compound & symmetry & theory & result \\
\hline
Be$_2$Al$_2$O$_5$ & C2/c, monoclinic & DFT-r2SCAN & net magnetization 0.00 μ_B/atom \\
Mn$_2$FeCo$_3$Si$_2$ & P$\bar{4}$m2, tetragonal & r²SCAN+rVV10 & crystal density 7.71 g/cc; energy relative to the most stable decomposition products 36 meV/atom; energy of cohesion 4.97 eV per atom; DOS at E$_F$ 0.45 per eV per atom \\
Gd3S4 & I-43d & DFT-r2SCAN & maximum local magnetic moment 6.98 μB; μ_0M_s 0.00 T; absolute spin polarisation at the Fermi level 0.0 %; energy of the lowest non-ferromagnetic order relative to the ferromagnetic state -11 meV per magnetic atom \\
Fe$_7$PdN & I$\bar{4}$m2, tetragonal & DFT-r2SCAN & crystal density 8.02 g/cc; energy relative to the most stable decomposition products 53 meV/atom; energy of cohesion 4.65 eV per atom; DOS at E$_F$ 0.85 per eV per atom \\